Simulation summary

According to r²SCAN+rVV10, C2/m Ga2O3(100) on P42/mnm MgF2(100) has an interface separation energy of 0.907 J/m^2, a shortest interatomic distance across the interface of 1.93 Å and an interface dipole barrier of -1.15 eV.

According to r²SCAN+rVV10, hexagonal Pt2Si3(0001) on a cubic Au(111) substrate has an interface separation energy of 2.19 J/m^2, a shortest interatomic distance across the interface of 2.37 Å and a work function of Pt2Si3 minus that of Au of -1.11 eV.

At the r²SCAN+rVV10 with HSE06 band edges level, rhombohedral Ba3V2O8(0001) grown on cubic SrS(100) shows a valence band lineup (Ba3V2O8 measured from SrS) of -2.03 eV and a conduction band lineup (Ba3V2O8 measured from SrS) of -0.103 eV.

According to r²SCAN+rVV10, P63/mmc Zr(0001) on Fm-3m Na2S(110), fit 4 (remark: this method failed a lab check: work of separation) has an interface separation energy of 1.14 J/m^2.

At the r²SCAN+rVV10 with HSE06 band edges level, trigonal La2O2S(01-11) grown on cubic AlP(110) shows a valence band lineup (La2O2S measured from AlP) of -0.916 eV and a conduction band lineup (La2O2S measured from AlP) of 0.901 eV.

At the r²SCAN+rVV10 level, cubic Nb(110) on a tetragonal MgF2(110) substrate shows a shortest interatomic distance across the interface of 2.16 Å and an interface dipole barrier of 0.545 eV.

According to r²SCAN+rVV10, I4/mcm Ta5Ge3(110) on Fm-3m Cu(110) has an interface separation energy of 4.14 J/m^2, a shortest interatomic distance across the interface of 2.37 Å and a work function of Ta5Ge3 minus that of Cu of -0.447 eV.

At the r²SCAN+rVV10 with HSE06 band edges level, a MgCl2/WSTe heterobilayer (remark: this method failed a lab check: barrier for holes) shows a valence band lineup (WSTe measured from MgCl2) of 4.68 eV.

At the r²SCAN+rVV10 level, P-3m1 NiTe2(0001) on P63/mmc Mg(0001) shows an interface separation energy of 0.997 J/m^2, a shortest interatomic distance across the interface of 2.82 Å and a work function of NiTe2 minus that of Mg of 0.818 eV.

At the r²SCAN+rVV10 level, hexagonal CuI(0001)A on a hexagonal WS2(0001) substrate shows an interface separation energy of 0.301 J/m^2, a shortest interatomic distance across the interface of 2.29 Å and an interface dipole barrier of 0.571 eV.

At the r²SCAN+rVV10 level, CsIr2Sb2 in I4/mmm shows a bulk modulus K of 50 GPa.

According to r²SCAN+rVV10, cubic InTe(100) on a cubic YAg(111) substrate, fit 3 has an interface separation energy of 2.25 J/m^2, a shortest interatomic distance across the interface of 2.98 Å and a work function of InTe minus that of YAg of 1.77 eV.

At the r²SCAN+rVV10 level, orthorhombic Gd3GaO6(110) on a rhombohedral RbErS2(0001) substrate shows an interface separation energy of 0.572 J/m^2, a shortest interatomic distance across the interface of 2.69 Å and an interface dipole barrier of 1.08 eV.

At the HSE06 + SOC level, the Ga0.5In0.5P/In0.5Al0.3125Ga0.1875As0.125P0.875 heterojunction (substrate: GaAs(001)) shows a conduction band lineup (In0.5Al0.3125Ga0.1875As0.125P0.875 measured from Ga0.5In0.5P) of 0.116 eV, a valence band lineup (Ga0.5In0.5P measured from In0.5Al0.3125Ga0.1875As0.125P0.875) of 0.0809 eV, a calculated bandgap of Ga0.5In0.5P of 1.94 eV and a calculated bandgap of In0.5Al0.3125Ga0.1875As0.125P0.875 of 2.14 eV.

At the r²SCAN+rVV10 level, Fm-3m CaSe(100) on Ia-3 AgSbF6(100) shows an interface separation energy of 0.760 J/m^2, a shortest interatomic distance across the interface of 2.38 Å and an interface dipole barrier of -0.270 eV.

According to r2SCAN, amorphous Al0.5Sc0.5O1.09N0.27/4H-SiC (remark: a learned potential made the glass) has a density of the insulating layer of 3.26 g/cm^3 and an insulator's high-frequency relative permittivity ε∞ of 3.79.

At the r2SCAN level, YGa3 in P63/mmc shows a bulk modulus K of 78 GPa.

According to r²SCAN+rVV10, tetragonal BaHCl(001) on a cubic PtAs2(100) substrate has an interface separation energy of 0.456 J/m^2, a shortest interatomic distance across the interface of 3.10 Å and an interface dipole barrier of -0.318 eV.

According to r²SCAN+rVV10 with HSE06 band edges, cubic Si(100) grown on tetragonal BiOBr(001), fit 2 has a valence band lineup (Si measured from BiOBr) of 2.53 eV and a conduction band lineup (Si measured from BiOBr) of 0.849 eV.

At the HSE06 + SOC level, In0.0625Al0.75Ga0.1875As/Al0.5Ga0.5As0.8125P0.1875 on GaAs(001) shows a conduction band lineup (Al0.5Ga0.5As0.8125P0.1875 measured from In0.0625Al0.75Ga0.1875As) of 0.0483 eV, a valence band lineup (In0.0625Al0.75Ga0.1875As measured from Al0.5Ga0.5As0.8125P0.1875) of -0.0442 eV, a calculated bandgap of In0.0625Al0.75Ga0.1875As of 1.91 eV and a calculated bandgap of Al0.5Ga0.5As0.8125P0.1875 of 1.91 eV.

According to r2SCAN, Zr3InC2 MAX phase has a magnetization M of 0.00 μB per atom.

According to HSE06 + SOC, the Ge/ZnS0.3125Se0.625Te0.0625 heterojunction (substrate: GaAs(110)) has a valence band lineup (Ge measured from ZnS0.3125Se0.625Te0.0625) of 1.53 eV, a calculated bandgap of Ge of 0.711 eV and a calculated bandgap of ZnS0.3125Se0.625Te0.0625 of 2.27 eV.

At the r2SCAN level, SrAu2Zn3 in P6/mmm shows a cell volume per atom of 19.4 A^3/atom.

At the r²SCAN+rVV10 with HSE06 band edges level, cubic Cu(100) on cubic Bi12GeO20(100), fit 2 (remark: this method failed a lab check: a barrier's change between two metals on one substrate) shows an electron Schottky barrier of 0.806 eV and a hole Schottky barrier of 2.56 eV.

According to r²SCAN+rVV10, La2SnTe in C2/c has a ρ of 6.24 g/cm^3, an E_hull (compound itself excluded from the hull) of 11 meV atom⁻¹, a cohesive energy of 5.04 eV per atom and a total DOS at the Fermi energy of 0.17 per eV per atom.

According to r²SCAN+rVV10 with HSE06 band edges, tetragonal Ba4As2O(001) grown on trigonal BaMg2P2(0001) has a valence band lineup (Ba4As2O measured from BaMg2P2) of 0.338 eV and a conduction band lineup (Ba4As2O measured from BaMg2P2) of -0.286 eV.

According to r²SCAN+rVV10 with HSE06 band edges, Fm-3m PrH2(111) on P-4m2 InGaAs2(112) [zincblende (110)] (remark: this method failed a lab check: a barrier's change between two metals on one substrate; 4f levels left out) has an electron Schottky barrier of -0.0913 eV and a hole Schottky barrier of 0.650 eV.

According to r²SCAN+rVV10, orthorhombic VB(010) on a cubic AlSb(110) substrate (remark: this method failed a lab check: work of separation) has an interface separation energy of 2.91 J/m^2.

At the r²SCAN+rVV10 with HSE06 band edges level, tetragonal Ag2BaGeS4(001) grown on cubic BaSnO3(100) shows a valence band lineup (Ag2BaGeS4 measured from BaSnO3) of 2.65 eV and a conduction band lineup (Ag2BaGeS4 measured from BaSnO3) of 1.70 eV.

At the r2SCAN level, La8Bi5Te in I-4 (remark: the crystal is unstable) shows an energy released on reaction with solid magnesium of 0.36 eV per Mg atom.

According to HSE06 + SOC, Al0.625Ga0.375As0.8125Sb0.1875/Ge on Ge(110) (remark: this method failed a lab check: barrier for electrons) has a conduction band lineup (Ge measured from Al0.625Ga0.375As0.8125Sb0.1875) of -0.0976 eV.

According to r²SCAN+rVV10 with HSE06 band edges, tetragonal CoSn2(100) on hexagonal MoS2(0001) (remark: this method failed a lab check: a barrier's change between two metals on one substrate) has an electron Schottky barrier of 0.492 eV and a hole Schottky barrier of 0.954 eV.